Simulation summary

We ran HSE06+D3(BJ) on As4S3O in P1 (remark: doubtful: the cell and its end members may not have kept one structure) and found that its excess enthalpy over a mechanical mixture of C2/m AsS and C2/m AsO is 17.85 meV/atom. When As2SO in P-1 is calculated with rVV10 (remark: doubtful: the cell and its end members may not have kept one structure), the excess enthalpy over a mechanical mixture of C2/m AsS and C2/m AsO is 31.66 meV/atom.